Calculated properties

Q: What does r²SCAN give for La2Cu4AuGa3 (P-4m2)?
A: The colour CIELAB (L*) is 80, the colour CIELAB (a*) is 7, the colour CIELAB (b*) is 5 and the colour CIELAB (C*) is 9.

Q: What does r²SCAN give for Cr<sub>4</sub>NbZr (#216)?
A: The mean Bader basin volume (Zr) is 13.4 Å³, the mean Bader basin volume (Nb) is 15.8 Å³ and the mean Bader basin volume (Cr) is 14.2 Å³.

Task: estimate the r²SCAN result for OPSmZn (#166).
Answer: field gradient Vzz (Zn) 3.08 ×10²¹ V/m², field gradient's asymmetry (Zn) 0.00, quadrupole coupling size (Zn) 9.10 MHz, highest NQR line (Zn) 2.73 MHz, field gradient Vzz (P) 0.007 ×10²¹ V/m² and field gradient's asymmetry (P) 0.00

Q: What does r²SCAN give for Mg2Pd6H (Fm-3m)?
A: The nearest neighbours (Pd–H) is 1.99 Å and the nearest neighbours (Mg–Pd) is 2.80 Å.

Task: estimate the r²SCAN result for CaZnSi (P63/mmc).
Answer: interband ε2 (0.5 eV) 1.2, interband ε2 (0.75 eV) 0.07, interband ε2 (1 eV) 0.20, interband ε2 (1.25 eV) 30, interband ε2 (1.5 eV) 23 and interband ε2 (2 eV) 28

Q: What does r²SCAN give for CaIO<sub>6</sub>Tl (#163)?
A: The electrons per atom (filled shells, Tl 6s) is 0.8, the band centre from the valence band top (filled shells, Tl 6s) is -5.38 eV, the electrons per atom (filled shells, Tl 6p) is 0.7, the band centre from the valence band top (filled shells, Tl 6p) is -3.19 eV, the electrons per atom (filled shells, I 5p) is 1.4 and the band centre from the valence band top (filled shells, I 5p) is -5.73 eV.

Q: What does r²SCAN give for Ca<sub>3</sub>Ir<sub>2</sub>Zn<sub>3</sub> (#63)?
A: The volume is 21.3 Å³ per atom.

Q: What does r²SCAN give for MgNi<sub>3</sub>Si<sub>2</sub> (#194) (remark: metallic, and in good metals electrons carry most of the heat)?
A: The electronic thermal conductivity by Wiedemann Franz at 300 K is 68 W/(m K), the bulk over shear modulus is 1.86, the longitudinal sound speed is 6.36 km/s, the transverse sound speed is 3.56 km/s, the mean sound speed is 3.96 km/s, the Debye temperature is 512 K and the minimum lattice thermal conductivity is 1.4 W/(m K).

Q: What does r2SCAN+rVV10 give for Li3Tl3ZnBr8 (R-3m)?
A: The calculated least direct gap with spin-orbit coupling is 2.71 eV.

Task: estimate the HSE result for CeRb<sub>3</sub>S<sub>6</sub>Tb<sub>2</sub> (#12) (remark: 4f levels left out).
Answer: calculated band gap 2.92 eV

Q: What does r2SCAN+rVV10 give for AsBa<sub>2</sub>Sb (#8)?
A: The quadrupole coupling size (As) is 211 MHz and the highest NQR line (As) is 105 MHz.

Q: What does r²SCAN give for Ga<sub>7</sub>Pt<sub>2</sub>Y<sub>3</sub> (#65)?
A: The volume is 19.4 Å³ per atom.

Q: What does r²SCAN give for IrPd<sub>2</sub>Y<sub>3</sub> (#65)?
A: The interband ε2 (3 eV) is 7.0 and the interband ε2 (5 eV) is 11.

Task: estimate the r²SCAN result for LiZn(CO<sub>3</sub>)(OH) (#31).
Answer: hole mass (along b) 1.0 m_e and hole mass (along c) 12 m_e

Task: estimate the r²SCAN result for AlAu<sub>4</sub>Sc<sub>5</sub> (#123).
Answer: mean Bader charge (Sc) 1.59 e, mean Bader charge (Au) -1.70 e and mean Bader charge (Al) -1.16 e

Task: estimate the r²SCAN result for Cu<sub>4</sub>HfNi (#216) (remark: metallic, and in good metals electrons carry most of the heat).
Answer: bulk over shear modulus 2.60, longitudinal sound speed 4.94 km/s, transverse sound speed 2.49 km/s, mean sound speed 2.79 km/s, Debye temperature 356 K and minimum lattice thermal conductivity 1.0 W/(m K)